Calculated properties

(001)-oriented cubic lead sulfide PbS2 surface (Pa-3, #205), 10.3 Å slab | HSE12 | ionization potential 4.6 eV
vanadium selenide VSe2, 2D form | EV93 | ionization potential 5.1 eV
(11-20)-oriented rhombohedral magnesium tin arsenide MgSn2As2 surface (R-3m, #166), 4.0 Å slab | DFT-HSE06 (remark: doubtful: this k-mesh is coarse for a metal) | ionization potential 4.6 eV
Te2O3F2 (P-1), sheet, 2 layers | HISS+SOC | ionization potential 8.6 eV
K2HfH6 (P-62m), (10-10) surface, 10.9 Å film | revTPSS | ionization potential 4.2 eV
Cd4HgSeTe4 (Cm), (010) surface, 4.5 Å film | DFT (LDA) | ionization potential 5.5 eV
trigonal ZrP2O6F2 (P-3m1, #164), 2D form, 3L | HSE06+D3 | ionization potential 9.2 eV
(110)-oriented tetragonal CaC4O4 surface (I41/amd, #141), 7.3 Å slab | HISS | ionization potential 8.7 eV